Simulation summary

When a Li-on-Hf substitution in HfC (Fm-3m) (element-rich limits at μ_i = μ_i(pure element) or where a vacancy formation energy reaches zero, other compounds neglected) is calculated with RPBE on r2SCAN geometries (remark: not checked against measurements), the dissolution energy of Li from bulk Li (Hf-rich) is 5.00 eV and the dissolution energy of Li from bulk Li (C-rich) is 3.88 eV.